{"compound": "Si(110) surface with all other surface sites capped by H", "system": "reaction SiCl2(g) → SiCl2* (addition to dangling bonds; the Si atom bridges the two sites) at two bonded surface atoms (bare Si and bare Si), 1.25 nm² slab cell", "method": "r²SCAN+rVV10", "length of the shorter of the two new Si–Si bonds in the product [Å]": 2.33, "length of the longer of the two new Si–Si bonds in the product [Å]": 2.33}